Computed values

formula, space group, system, method, remark, result
pentatitanium trisilicide, "P6₃/mcm, #193", "bound N–vacancy pair, with the vacancy on the Ti site,, N–vacancy complex on the most favourable inequivalent Ti site, 5-fold Ti coordination, with vacancy formation, N drawn from NH₃ giving off H₂, Ti reservoir the pure element", PBEsol on rescaled r2SCAN geometries, not checked against measurements; a site further from the vacancy may bind it more, solution energy without ZPE correction 1.31 eV; solution energy with zero-point vibrational energy (ZPVE) evaluated at the r2SCAN level 0.89 eV
alpha-aluminum oxide, -, "Ag at the Al position, charge +1, spin 1/2, about C1 symmetry, nucleus: O with 3 Al at 1.86 to 1.99 Å and 1 Ag at 1.96 Å, 1.96 Å from the atom with the most spin", DD-PBE0 on HSE06 geometries, -, isotropic ¹⁷O hyperfine constant A_iso -9.93 MHz; anisotropic ¹⁷O hyperfine coupling constant b (A∥ = a + 2b) -4.66 MHz; e²qQ/h for ¹⁷O -7.88 MHz; Voronoi spin population of the atom 0.020 electrons
Rh on Pt's site beside a vacancy of Se in free-standing monolayer 1T-PtSe2, -, -, HSE06 hybrid DFT, "such sites, shapes and spins missed their lab check", "total spin moment, charge state +1 0.0 μB; Rh–Se bond length to the nearest neighbor (q = +1) 2.39 Å; Bader charge of the Rh atom in charge state +1 0.24 e; total spin moment, charge state 0 1 μB; Rh–Se bond length to the nearest neighbor (q = 0) 2.39 Å; Bader charge of the Rh atom in charge state 0 0.27 e"
"amorphous mixed oxide of indium, gallium and zinc in the atomic proportions 1:2:1", -, "O atom (bonded to 1 In and 2 Ga; to 2 Ga without the defect; 2.86 Å from the defect) at an O vacancy holding one H (charge +1; as H on metal; the missing O was bonded to 1 In and 2 Zn; nearest metals Zn at 1.9 Å, In at 1.9 Å, Zn at 1.9 Å, Ga at 3.5 Å and Ga at 3.7 Å)", r2SCAN meta-GGA, such values missed their lab check; a learned potential made the glass; includes a lasting rearrangement of the glass, nuclear quadrupole coupling constant C_Q of ¹⁷O 4.73 MHz; quadrupolar asymmetry 0.41
TS1 for In–O bond cleavage in In(OH)₂(H₂O)-OIn(OH)₂(H₂O) (In₂O₃ cluster model) by aqueous H₂PO₄⁻, -, "3 further explicit waters, etchant at 1 mol/L, a path on which the metal first binds the new group; at this point: In-O forms and H transfer", B3LYP-D4/C-PCM, -, length of the In–O bond to the leaving group 2.161 Å; absolute value of the imaginary frequency 63 cm^-1; incipient In–O bond length 2.743 Å; angle between the incoming and leaving groups at the reaction center 83 degrees
Ga vacancy near the interface of amorphous SiO₂ on amorphous InGaZnO₄, -, distance from interface 1 into the amorphous InGaZnO₄: 2.6 Å, r2SCAN meta-GGA, one site in one model; one charge is only metastable; the glass itself may hold the carrier; the defect moves or rebonds away from this site; includes a wider rearrangement of the stack; an unsure charge correction; the same calculation in HSE06 missed its lab check, (+3/+2) charge transition level above the a-InGaZnO₄ VBM -0.11 eV
the reaction Ru(EtCp)2* → Ru(cyclo[C(CH2CH3)CCHCHCH])(EtCp)* + H* on Ru(10-15) precovered with 11.8 H per nm², -, 1.69 nm² cell, harmonic transition-state theory on RPBE//rev-vdW-DF2, "an adsorbate's ring lies on the surface, and has nearly left its metal; an adsorbed state may be short-lived; may be too fast, as any rise to the separated fragments isn't counted; the reactant is unbound in this method, so this means little", lg(k_fwd/s⁻¹) at 200 °C 2.3; lg(k_fwd/s⁻¹) at 300 °C 4.3; lg(k_fwd/s⁻¹) at 400 °C 5.7
gallium(III) nitride, "P6₃mc, #186", "periodically ordered alloy containing 1 Si_Ga per 8 Ga lattice sites, wurtzite-type, uncharged Ga₇SiN₈ cell in space group P3m1, [0001] tensile loading with all other stresses relaxed to zero", GGA-PBEsol, -, true stress at 1% tensile strain 2.80 GPa; true stress at 2.5% tensile strain 7.02 GPa; true stress at 5% tensile strain 13.7 GPa; true stress at 7.5% tensile strain 19.4 GPa; true stress at 10% tensile strain 23.1 GPa; true stress at 12.5% tensile strain 24.1 GPa
bilayer of MoSiGeN4 (N-Si-N-Mo-N-Ge-N from the bottom) on MoSiGeN4 (N-Ge-N-Mo-N-Si-N from the bottom) in AbBcBbA BaAcAaB stacking, -, "bottom-up stacking notation, uppercase anions", HSE06 on r2SCAN+rVV10 geometries, not checked against measurements, theoretical band gap 1.8 eV
C diffusion along the Si-terminated 3C-SiC(111)/Cu(111) coincidence interface, -, "domain-matched at 13:9 surface unit cells, 13.9° twist, SiC carrying strains of -1.4% and -1.4%", r2SCAN meta-GGA, this method missed its lab check; an idealized interface, carbon interstitial migration energy in the [1̄01] direction 0.88 eV; carbon interstitial migration energy in the [12̄1] direction 0.88 eV
amorphous-phase WO₃, -, "reaction W-O + H2S → W-SH + H-O of one molecule with one W-O bond, at one 1.7 Å bond picked for a low product, with the attacked W bonded to 4 O, and the leaving O to 1 W, in the product", r2SCAN+rVV10, "a learned potential made the glass; its cells are open ones, with large voids; the attacked bond doesn't fully break", Bader charge on the attacked W atom 2.82 e; q_Bader(leaving O) -1.05 e; partial charge (Bader) on the molecule's S -0.25 e; Bader charge of the transferred hydrogen 0.70 e
cubic Y2O3, Ia-3, "Ni on Y's site, charge -1, spin 1, on the Y site with 6 O at a mean 2.28 Å, about S6 symmetry, nucleus: Y with 6 O at 2.22 to 2.36 Å, 3.97 Å from the atom with the most spin, mean of 6 alike", r2SCAN on HSE06 geometries, hardly checked against measurements for such a metal; the isotropic part lacks core polarization, A_iso(⁸⁹Y) -0.49 MHz; ⁸⁹Y uniaxial hyperfine constant (A∥ − a_iso)/2 -0.11 MHz
"CH adsorbed on the η2-phase CuAl (001) surface, Al/Cu-terminated, in the b < c < a cell setting", -, 1.23 nm² surface supercell, rev-vdW-DF2, not checked against measurements, "adlayer formation energy per adsorbate at 0.8/nm², with gaseous CH₄ and H₂ as reference states 1.37 eV; adlayer formation energy per adsorbate at 4.1/nm², with gaseous CH₄ and H₂ as reference states 1.42 eV"
"S-adsorbed Nb(110) (θ = 1.1 S/nm², initially adsorbate-free surface)", -, surface unit cell of 0.92 nm², r2SCAN+rVV10, this method missed its lab check on level shifts, surface work function 4.78 eV; ΔΦ relative to the unmodified surface 0.09 eV
amorphous In-Ga-Zn oxide (In:Ga:Zn = 1:4:1), -, metal with a share of the trapped electrons at an O vacancy (charge 0), LAK on r2SCAN geometries, such values missed their lab check; a learned potential made the glass; some sites include a lasting rearrangement of the glass, largest magnitude of the ⁷¹Ga quadrupole coupling constant C_Q over 44 sites where the metal is Ga 36.0 MHz; std. dev. (1σ) of abs(C_Q) for ⁷¹Ga over 44 sites where the atom is Ga 6.6 MHz; site-averaged size of the nuclear quadrupole coupling constant C_Q of ⁷¹Ga over 34 sites with 3 O neighbors 23.8 MHz; site-averaged size of the nuclear quadrupole coupling constant C_Q of ⁷¹Ga over 10 sites with 4 O neighbors 15.4 MHz
(110) slab in vacuum with 4 cation layers cleaved from bulk α-PbO₂-type TiO₂ (space group Pbcn), -, "H₂O adsorbed on both surfaces at 3 per 35 Å² each, indexed to lattice parameters 4.5, 5.5 and 4.9 Å", r2SCAN+rVV10, not checked against measurements; some molecules are loosely bound and turn easily; sensitive to the arrangement of H; the k-mesh can miss a band edge, "ionisation energy on the higher-vacuum-level side 7.33 eV; ionisation potential referenced to the lower of the two faces' vacuum levels 6.93 eV; electron affinity (E_vac − EC), higher-E_vac face 4.13 eV; electron affinity (E_vac − EC), lower-E_vac surface 3.73 eV; theoretical band gap (counting any surface states) 3.2 eV"
ligand-exchange pathway from SiHCl₂CH₂CH₃ + Zn(C₂H₅)₂ to SiCl₂(CH₂CH₃)₂ + ZnH(C₂H₅) in the gas phase, -, -, transition-state theory with Eckart tunneling on PBE0-D3(BJ)//ωB97X-D3(BJ), not checked against measurements, log10(k∞/cm³ molecule⁻¹ s⁻¹) at 100 °C -30.8; log10(k∞/cm³ molecule⁻¹ s⁻¹) at 200 °C -27.8; log10(k∞/cm³ molecule⁻¹ s⁻¹) at 300 °C -25.8; log10(k∞/cm³ molecule⁻¹ s⁻¹) at 400 °C -24.3
an extra H atom in amorphous Ru37Ta37N26, -, mean over cells, r2SCAN on a learned potential's geometries, "a learned potential made the glass; too high, as those sites weren't relaxed in DFT", "median site-energy offset above the most stable site, excluding it 0.67 eV"
Ta solute at the CSL-matched Cu(111)‖Ti(0001) interface, -, "0.66 nm² of interface per solute atom, supercell with 4:3 surface cells, rotation angle 30°, in-plane strains in Ti of -0.6% and -0.6%", GGA-PBEsol, "not checked against measurements; an idealized interface, with no sites tried inside the Ti", "segregation energy at the most stable site, relative to a substitutional site in bulk Cu (negative = favorable segregation) -0.39 eV"
clean monoclinic ZrO₂(1̄11) surface, -, "O atom (bonded to O, and to 2 Zr of the surface) of intact adsorbed O3, θ = 0.75 nm⁻²", PBEsol ΔSCF on r2SCAN+rVV10 geometries, "its lab check passed, but had no case like this; less sure, as electrons probably drifted into a level that the hole pulls down", "EB(O 1s) (adsorbate-free surface E_vac = 0, calibrated to one experimental line) 537.00 eV; O 1s BE shift from the substrate signal 1.66 eV"
Ge monomer on Ta(100), -, -, RPBE, the same calculation in r2SCAN+rVV10 missed its lab check on barriers, lowest-barrier direction's hop activation energy 1.885 eV; surface exchange barrier 2.280 eV
"etch reaction of SiH₂(OH)-SiH₃ with NH₄⁺/F⁻ (silicon cluster model, Si-Si bond breaking, aqueous)", -, "microsolvated by 3 additional H2O, c(preassociated etchant) = 1 mol/L, associative path", B3LYP-D4/C-PCM, this method missed its lab check, rise in G at 25 °C evaluated between the same two points as the ωB97M-V barrier 78.2 kJ mol⁻¹
gaseous GaMe(OSiMe3), -, name: methyl(trimethylsiloxo)gallium, G0W0@ωB97X-D3(BJ)//ωB97X-D3(BJ), not checked against measurements, "ionisation energy of occupied level 13, counted from the highest, degenerate levels grouped 21.9 eV; ionisation energy of occupied level 14, counted from the highest, degenerate levels grouped 22.2 eV; ionisation energy of occupied level 15, counted from the highest, degenerate levels grouped 22.7 eV; ionisation energy of occupied level 16, counted from the highest, degenerate levels grouped 26.0 eV; ionisation energy of occupied level 17, counted from the highest, degenerate levels grouped 26.2 eV; ionisation energy of occupied level 18, counted from the highest, degenerate levels grouped 29.1 eV"
chlorine substituting for oxygen in amorphous indium gallium oxide with In:Ga = 2:1, -, "O site coordinated by two Ga (1.85, 2.23 Å) and two In (2.17, 2.18 Å) in the pristine host", HSE06 (relaxed in HSE06), a learned potential made the glass; not checked against measurements; one site in one model, "Fermi level, counted upwards from the conduction band minimum, at which the ion takes two electrons and parts into a neutral O vacancy and a distant ion (charge +1) 0.48 eV"